Calculated properties

compound & symmetry & functional & shortest interatomic distance involving Si [Å] \\
\hline
monoclinic silicon dioxide & #5 & GGA-PBE & 1.617 \\